Calculated properties

When a free-standing TiO2(110) thin film (rutile, P42/mnm, 6 cation layers) (2×1 cell, bare, doped with 2 Sm for Ti and 1 O vacancy per 38 Å² cell, dopants in the outermost cation layer) is calculated with r2SCAN+rVV10 (remark: this method missed its lab check; includes a lasting rearrangement of the host), the E_seg, energy with the dopants at the segregated site minus that with them at the film center is -0.449 eV per Sm.